Computed values

With HSE06, we obtain for the (11-20) surface of Sr2CN2F2 in P-3m1 (10.0 Å film) an E_vac − E_CBM of 0.9 eV.

With r2SCAN, we obtain for the (10-10) surface of Cs2InBiI6 in R-3 (7.7 Å film) an E_vac − E_CBM of 3.9 eV.

Calculations on a sheet of SnGeS2Se2 in P21/m (4 layers) with HSE06 yield an E_vac − E_CBM of 5.3 eV.

Calculations on a 2D sheet of VNICl₃ in P1̄ (1 layer) with HLE17 yield an E_vac − E_CBM of 7.0 eV.

Calculations on a (110)-oriented zircon-type scandium arsenate surface (9.5 Å film) with WC yield an E_vac − E_CBM of 4.4 eV.

With BEEF-vdW, we obtain for the (010) surface of Ca2CdSb2 in Cmc21 (8.6 Å film) an E_vac − E_CBM of 3.0 eV.

With r²SCAN+D3(BJ), we obtain for the (11-20) surface of InGa4NAs4 in R3m (5.9 Å film) an E_vac − E_CBM of 4.4 eV.

Calculations on the (11-20) surface of KLiPdCl6 in P312 (6.3 Å film) with HLE16 yield an E_vac − E_CBM of 7.2 eV.

With HSE06, we obtain for a (112̄0)-oriented Zr₂N₂Te surface in P6₃/mmc (5.5 Å film) an E_vac − E_CBM of 4.7 eV.

Calculations on a (100)-oriented In₂Al₃P₅ surface in C2 (13.3 Å film) with HSEsol yield an E_vac − E_CBM of 3.4 eV.

Calculations on a (100)-oriented lead diselenide surface in I4/mcm (9.6 Å film) with r2SCAN yield an E_vac − E_CBM of 4.7 eV.

Calculations on a (001)-cut slab of germanium dioxide (about 10 Å thick) with HSEsol yield an E_vac − E_CBM of 5.2 eV.

Calculations on the (110) surface of GaNbO4 in I41md (4.6 Å film) with HSEsol yield an E_vac − E_CBM of 4.1 eV.

With N12-SX, we obtain for a (100)-oriented Pb₄SnSSe₄ surface in I4/m (4.8 Å film) an E_vac − E_CBM of 3.7 eV.

With HSE12, we obtain for a (112̄0)-oriented MgCdTe₂ surface in R3m (11.4 Å film) an E_vac − E_CBM of 3.3 eV.

Calculations on a (112̄0)-cut slab of SrAlSiH (about 8 Å thick, with Cl for the outermost H) with rev-vdW-DF2 yield an E_vac − E_CBM of 3.9 eV.

Calculations on a (112̄0)-oriented SnHgS₂ surface in P3̄m1 (5.4 Å film) with rev-vdW-DF2 yield an E_vac − E_CBM of 4.8 eV.

With HSE06, we obtain for a (100)-oriented Cs₂NiCl₅ surface in I4mm (18.0 Å film) an E_vac − E_CBM of 5.6 eV.

With LDA, we obtain for a 2D sheet of GeBi₂S₂Te₂ in R3m (1 layer) (remark: doubtful) an E_vac − E_CBM of 4.2 eV.

Calculations on a (112̄0)-oriented CdZn₃Se₃Te surface in P3m1 (6.2 Å film) with PBEsol yield an E_vac − E_CBM of 3.7 eV.

With HSE06, we obtain for a (110)-oriented MgZrN₂ surface in I4₁/amd (4.7 Å film) an E_vac − E_CBM of 3.1 eV.

With HSE06, we obtain for the (010) surface of Cd5S3SeTe in Imm2 (6.4 Å film) an E_vac − E_CBM of 3.8 eV.

With HISS, we obtain for the (010) surface of Cu2SnS3 in Fdd2 (5.7 Å film) an E_vac − E_CBM of 4.8 eV.

With r2SCAN, we obtain for a substitutional tin impurity at the lead site in a sheet of CaPb₂O₂Cl₂ (1 in 10) (remark: doubtful) an E_vac − E_CBM of 3.0 eV.